tetragonal (P42/nmc) ZrO2 with Er on 6.25% of the cation sites and compensating vacancies on 1.56% of the O sites, clamped to the polar phase's (111) plane at -2% biaxial strain, in its own lowest orientation, one quasi-random Zr30Er2O63 cell by r2SCAN+rVV10 -> effective coordination number of Er 7.7, average bond length lav of Er 2.302 Å, effective coordination number of Zr 6.7, average bond length lav of Zr 2.150 Å, effective coordination number of O 3.4, average bond length lav of O 2.158 Å
t-HfO2:Er (P42/nmc) with 6.25% Er on the cation sublattice and 1.56% charge-compensating V_O on the O sublattice, in-plane cell vectors of the polar phase's (111) plane scaled by -2% biaxial strain, own orientation of lowest energy, one special quasi-random Hf30Er2O63 cell by r2SCAN+rVV10 (remark: the tetragonal cell is distorted, and is tetragonal only on average) -> effective coordination number of Er 7.6, average bond length lav of Er 2.304 Å, effective coordination number of Hf 6.5, average bond length lav of Hf 2.125 Å, effective coordination number of O 3.3, average bond length lav of O 2.135 Å
antipolar Pbca-HfO2 with 6.25% of the host cations replaced by erbium and 1.56% of the oxygen sites left vacant to compensate, zero external stress, random alloy modelled by one Hf30Er2O63 SQS by r2SCAN+rVV10 -> effective coordination number of Er 6.9, average bond length lav of Er 2.274 Å, effective coordination number of Hf 6.7, average bond length lav of Hf 2.127 Å, effective coordination number of O 3.4, average bond length lav of O 2.132 Å
polar Pca2₁ phase of Hf0.5Zr0.5O2 with 12.5 cat.% Er and compensating vacancies on 3.12% of O sites, zero external stress, random alloy modelled by one Hf14Zr14Er4O62 SQS by r2SCAN+rVV10 -> effective coordination number of Er 6.8, average bond length lav of Er 2.278 Å, effective coordination number of Hf 6.5, average bond length lav of Hf 2.121 Å, effective coordination number of Zr 6.6, average bond length lav of Zr 2.142 Å
t-ZrO2:Er (P42/nmc) with 12.5% Er on the cation sublattice and 3.12% charge-compensating V_O on the O sublattice, zero external stress, random alloy modelled by one Zr28Er4O62 SQS by r2SCAN+rVV10 -> effective coordination number of Er 7.8, average bond length lav of Er 2.324 Å, effective coordination number of Zr 6.8, average bond length lav of Zr 2.156 Å, effective coordination number of O 3.5, average bond length lav of O 2.174 Å
O-deficient, Er-doped monoclinic Hf0.5Zr0.5O2 (P21/c), 6.25% of cation sites holding Er and 1.56% of O sites empty for charge neutrality, in-plane cell vectors of the polar phase's (111) plane scaled by 0% biaxial strain, own orientation of lowest energy, one special quasi-random Hf15Zr15Er2O63 cell by r2SCAN+rVV10 (remark: the monoclinic phase is strongly distorted) -> effective coordination number of Er 6.5, average bond length lav of Er 2.278 Å, effective coordination number of Hf 6.2, average bond length lav of Hf 2.117 Å, effective coordination number of Zr 6.2, average bond length lav of Zr 2.131 Å